Crystal & Symmetry & System & Functional & Remark & γ_surf [J m-2] \\
\hline
USnTe4 & #44 & (013) facet & r²SCAN+rVV10 & perhaps lowered by a distortion & 0.31 \\